First-principles data

(110) tetragonal MoPt5Cu4 surface [P4/mmm], d_slab = 7.8 Å by DFT-r2SCAN -> density of states N(E) averaged over approximately E_F ± 0.2 eV 0.696 states/eV per atom
Fe, (0001) film, about 8 Å thick, with In for the outermost Fe by LDA+SOC -> net magnetic moment μ 0.37 μB per atom